Simulation summary

indium monoiodide (InI) (Cmcm), (010) face, film 18.6 angstroms in thickness by HSE06@PBE -> electron affinity (EA) 3.1 eV
arsenic(III) telluride (As2Te3) (C2/m), 2D sheet, number of layers: 2 by PBE0@PBE -> electron affinity (EA) 3.8 eV
α-cristobalite silicon dioxide(001), film 7.1 angstroms in thickness by HSE06@PBE -> electron affinity (EA) 4.1 eV [expt.: SiO2 (amorphous): electron affinity = 0.9 eV (298 K)]
CdSiBi2 (I-42d), (110) surface, 11.5 Å film by GGA-PBE -> electron affinity (EA) 3.9 eV
InAs, (110) film, about 9 Å thick, with N for the outermost As by GGA-PBE -> electron affinity (EA) 4.6 eV
BiBr3 (C2/m), sheet, 1 layer by LDA -> electron affinity (EA) 4.2 eV
Al5As3PSb(010) (Imm2), film 4.1 angstroms in thickness by GGA-PBEsol -> electron affinity (EA) 3.7 eV
Ga2In2S3Te (Cm), 2D sheet, number of layers: 2 by PBE+D3(BJ) (remark: doubtful) -> electron affinity (EA) 4.4 eV
InGa5As6 (Cm), (010) surface, 18.2 Å film by GGA-PBEsol -> electron affinity (EA) 4.2 eV
dibarium stannate (Ba2SnO4), (001) surface slab, thickness t ≈ 13 Å by TPSS -> electron affinity (EA) 1.1 eV
BiCuOTe(100) (P4/nmm), film 8.1 angstroms in thickness by GGA-PBE -> electron affinity (EA) 3.7 eV
zinc-blende SnC (F-43m), (110) surface, 10.8 Å film, hydrogen-capped by r²SCAN -> electron affinity (EA) 2.7 eV
wurtzite aluminium phosphide(10-10) (P63mc), film 10.1 angstroms in thickness by HSE (remark: doubtful: the step to a band edge, which was taken from another method's bands, may not hold here) -> electron affinity (EA) 3.6 eV
BeCdSSe (R3m), (11-20) surface, 7.7 Å film by PBE+D3(BJ) -> electron affinity (EA) 3.7 eV
zinc-blende cadmium(II) selenide(110) (F-43m), film 4.3 angstroms in thickness by LDA -> electron affinity (EA) 4.2 eV [expt.: CdSe (P63mc): electron affinity = 4.95 eV (approximate value)]
AlCu2InO4(11-20) (P-3m1), film 6.2 angstroms in thickness by GGA-PBE -> electron affinity (EA) 4.2 eV
AgTaS3 (Cmcm), (110) surface, 9.7 Å film by GGA-PBEsol -> electron affinity (EA) 5.2 eV
ordered GeS0.5Te0.5(010) (Cm), film 8.0 angstroms in thickness by LDA -> electron affinity (EA) 4.2 eV
GeSi2(11-20) (P3m1), slab thickness 5.9 Å, H-passivated by HSE03 -> electron affinity (EA) 3.1 eV
AlAsInP(11-20) (R3m), film 8.1 angstroms in thickness by r2SCAN+rVV10 -> electron affinity (EA) 4.0 eV
bismuth telluride chloride (BiTeCl) (P63mc), 2D sheet, number of layers: 3 by RPBE+D3 (remark: doubtful) -> electron affinity (EA) 6.5 eV
Ga2AlBi3 (I-4m2), (100) surface, 9.0 Å film by GGA-PBE -> electron affinity (EA) 3.9 eV
GaInSSe (P3m1), 2D sheet, number of layers: 2 by r2SCAN+D3(BJ) (remark: doubtful) -> electron affinity (EA) 4.9 eV
cotunnite-type calcium dihydride(010) (Pnma), film 5.3 angstroms in thickness by HSE -> electron affinity (EA) 1.0 eV
PbSb2O6-type calcium metaantimonate(11-20) (P-31m), film 10.6 angstroms in thickness by PBEsol+D3(BJ) -> electron affinity (EA) 5.2 eV
cadmium tin diphosphide (CdSnP2) (R3m), (11-20) face, film 8.3 angstroms in thickness by GGA-PBEsol -> electron affinity (EA) 4.6 eV [expt.: CdSnP2 (chalcopyrite, I-42d): electron affinity = 4.41 eV]
Cs2Se3(100) (Cmc21), film 16.2 angstroms in thickness by GGA-PBE -> electron affinity (EA) 3.5 eV
CdZnCl4 (C2/m), sheet, 1 layer by r2SCAN+D3(BJ) -> electron affinity (EA) 3.4 eV
rock-salt BaS (Fm-3m), (110) surface, 4.4 Å film by LDA -> electron affinity (EA) 1.8 eV [expt.: BaS (cubic, Fm-3m): electron affinity = 0.84 eV (800 K)]
HfPt2SSe5 (Cm), 2D sheet, number of layers: 2 by PBE+D3(BJ) (remark: doubtful: the cells may differ in a second way, such as a distortion that only some of them made, so their differences needn't come from the stated change) -> electron affinity (EA) 4.7 eV
InO3Sc(0001) (R-3), film 4.8 angstroms in thickness by r²SCAN -> electron affinity (EA) 3.0 eV
AsGa2N(11-20) (P3m1), film 7.1 angstroms in thickness by PBEsol+D3(BJ) -> electron affinity (EA) 4.4 eV